Simulation summary

Crystal  System  Method  Remark  ¹⁷O C_Q [MHz]
InGaZnO4 (amorphous, quench rate = 270 K/ps)  O atom (bonded to 3 In; to 4 In without the defect; 3.50 Å from the defect) at interstitial H (charge -1; as H on metal; nearest metals Zn at 1.7 Å, In at 1.8 Å, Ga at 2.5 Å, Zn at 3.3 Å and Zn at 3.3 Å)  LAK on r²SCAN geometries  such values missed their lab check; a learned potential made the glass; usually not the lowest form at this charge; the sign means little, as η is near 1  -3.63